First-principles data

AlB2-type MoB2, substitutional Nb impurity at the Mo site, 12.5% Nb-doped | r²SCAN | cell parameter a: 3.030 Å | c: 3.327 Å | average distance from the dopant site to its 12 nearest neighbors: 2.422 Å | per-atom volume change ΔV/V_0: 0.669 %
LaPb [I41/amd] | r²SCAN | cell parameter a: 4.748 Å | c: 11.47 Å | crystallographic density D_x: 8.887 g/cc | mean distance to the closest neighbouring atom: 3.358 Å | min. internuclear distance: 3.358 Å